Computed values

According to transition-state theory on r²SCAN+rVV10, the reaction O-TaCl2(OH)2* + H2O → O-TaCl(OH)3* + HCl (co-reactant's ligand exchange; following O-H* + TaCl5 → O-TaCl4* + HCl and then O-TaCl4* + H2O → O-TaCl3(OH)* + HCl and then O-TaCl3(OH)* + H2O → O-TaCl2(OH)2* + HCl; the grafted Ta is bonded to one O and one OH of the surface) on α-cristobalite SiO2(101) with 4.9 single silanols per nm² (1.63 nm² cell) (remark: this method missed its lab check on barriers; the products lie above the transition state; the saddle may be that of another motion) has a log10 of the rate constant of crossing the barrier in s⁻¹ (from the adsorbed state, 300 °C) of 6.0 and a log10 of the rate constant of crossing the barrier in s⁻¹ (from the adsorbed state, 400 °C) of 7.1. According to transition-state theory on rev-vdW-DF2//r²SCAN+rVV10, the etch step (*N)2(*NH)SiF + HF(g) → (*N)2SiF2···*NH2 (HF adding across the Si-N back bond (to *NH); biaxially strained by +4%) on NH2/NH-terminated β-Si3N4(0001) (6.0 NH2/nm², 6.0 NH/nm²) (1.62 nm² cell) (remark: r2SCAN+rVV10 missed its lab check on barriers; a higher saddle may lie on the way) has a log10 of the rate constant of crossing the barrier in s⁻¹ (from the adsorbed state, 25 °C) of -9.5, a log10 of the rate constant of crossing the barrier in s⁻¹ (from the adsorbed state, 250 °C) of -0.1 and a log10 of the rate constant of crossing the barrier in s⁻¹ (from the adsorbed state, 600 °C) of 4.9.